## rhombohedral Ni3Se2 (10-11)/tetragonal SnO2 (100) stack, fit 2
r2SCAN+rVV10 results
shortest distance across: 1.93 Å
interface dipole: -1.59 eV

## Be3O4Zn (Pmn21, No. 31)
r2SCAN meta-GGA results
net moment: 0.00 μB/atom

## Ir (001)/Sr-terminated orthorhombic perovskite-type SrZrO3 (101) interface
r2SCAN+rVV10 with HSE06 band edges results
electron barrier: 1.96 eV

## Zr5Si3/BP (110) metal-semiconductor junction
r2SCAN with HSE06 band edges results
remark: this method failed a lab check: a barrier's change between two contacts on one III–V crystal; this method failed a lab check: a barrier's change between two nitrides or other such compounds on Si or Ge
electron barrier: 1.31 eV
hole barrier: 0.636 eV